Compound & Symmetry & Functional & Intraband plasma frequency [eV] \\
\hline
Ca1 Mg2 Pd1 & Cmcm & r2SCAN, from the optical spectrum & 5.37 \\